Simulation summary

r2SCAN+rVV10 on rescaled rev-vdW-DF2 geometries predicts that Cu_Ir in IrAl(110) (Al/Ir-terminated, site depth 2.3 Å) (remark: the same calculation in rev-vdW-DF2 missed its lab check on pure metals) has a ΔE_sub (Cu from Cu(s), Ir to Ir(s)) of 1.26 eV and a segregation energy relative to the equivalent site 4.4 Å below the surface (negative if this site is favored) of -0.42 eV.
BEEF-vdW on rescaled rev-vdW-DF2 geometries predicts that H_Si in NiSi(111) (Ni/Si-terminated, site depth 4.9 Å) (axes b < a < c, H sits at the side of the vacancy, whose formation is included) (remark: the same calculation in rev-vdW-DF2 missed its lab check on pure metals) has a substitution energy (H taken from gaseous ½ H2, Si returned to solid Si) of 1.67 eV.
RPBE on rescaled rev-vdW-DF2 geometries predicts that the Mg_Ir defect 1.8 Å below the Ir(100) surface (remark: the same calculation in rev-vdW-DF2 missed its lab check on pure metals; the real surface reconstructs, unlike this one) has a ΔE_sub (Mg from Mg(s), Ir to Ir(s)) of -0.62 eV and a segregation energy relative to the equivalent site 3.8 Å below the surface (negative if this site is favored) of -0.07 eV.
RPBE on rescaled rev-vdW-DF2 geometries gives the Sn_Ru defect 2.1 Å below the Ru(0001) surface (remark: the same calculation in rev-vdW-DF2 missed its lab check on pure metals) an energy to substitute tin for ruthenium, with solid α-tin and solid ruthenium as reservoirs of 0.85 eV and a segregation energy relative to the equivalent site 4.2 Å below the surface (negative if this site is favored) of 0.01 eV.
rev-vdW-DF2 predicts that In_Ni in FM Ni(111) (site depth 4.0 Å) (remark: this method missed its lab check on pure metals) has a substitution energy ΔE_sub (In source: InH3 gas minus 3/2 H2, Ni sink: bulk ferromagnetic Ni) of -1.72 eV.
rev-vdW-DF2 gives the Br_Ti defect 4.5 Å below the Ti(0001) surface (remark: this method missed its lab check on pure metals; magnetic, but relaxed without spin) an E_sub (Br from HBr(g) − ½H2(g), Ti to Ti(s)) of 0.64 eV.
RPBE on rescaled rev-vdW-DF2 geometries predicts that the C_Ta defect 2.2 Å below the Ta(110) surface (C moves off-site on relaxation) (remark: the same calculation in rev-vdW-DF2 missed its lab check on pure metals; metastable, as a structure with a displaced host atom lies over 1 eV lower) has a C-on-Ta formation energy E_form (chemical potentials: gas-phase CH4 − 2 H2 for C, elemental solid for Ta) of 3.00 eV and a segregation energy relative to the equivalent site 4.6 Å below the surface (negative if this site is favored) of -0.19 eV.
BEEF-vdW on rescaled rev-vdW-DF2 geometries predicts that Mg in place of one Ta atom 1.3 Å below the Al-terminated Al3Ta(110) surface (remark: the same calculation in rev-vdW-DF2 missed its lab check on pure metals) has a ΔE_sub (Mg from Mg(s), Ta to Ta(s)) of 1.26 eV and a segregation energy relative to the equivalent site 4.0 Å below the surface (negative if this site is favored) of -0.42 eV.
RPBE on rescaled rev-vdW-DF2 geometries gives the Ta_Mo defect 4.4 Å below the Mo(110) surface (remark: the same calculation in rev-vdW-DF2 missed its lab check on pure metals) a ΔE_sub (Ta from Ta(s), Mo to Mo(s)) of -0.53 eV.
RPBE on r2SCAN geometries gives Si-for-Ta substitution in amorphous Ta36Si14N50 (sample mean, one value per site) (remark: not checked against measurements; a learned potential made the glass; only 1 site gave a value) a formation energy of the substitutional atom, bulk Si and Ta references of 1.02 eV.
r2SCAN+rVV10 on rescaled rev-vdW-DF2 geometries gives Pt in place of one W atom 3.1 Å below the W(100) surface (remark: the same calculation in rev-vdW-DF2 missed its lab check on pure metals) a ΔE_sub (Pt from Pt(s), W to W(s)) of 1.16 eV and a segregation energy relative to the equivalent site 4.6 Å below the surface (negative if this site is favored) of 0.33 eV.
r2SCAN+rVV10 on rescaled rev-vdW-DF2 geometries gives Zn in place of one Si atom 2.7 Å below the Si-terminated hexagonal MoSi2(10-11) surface (remark: the same calculation in rev-vdW-DF2 missed its lab check on pure metals) a ΔE_sub (Zn from Zn(s), Si to Si(s)) of 0.86 eV and a segregation energy relative to the equivalent site 4.5 Å below the surface (negative if this site is favored) of -0.04 eV.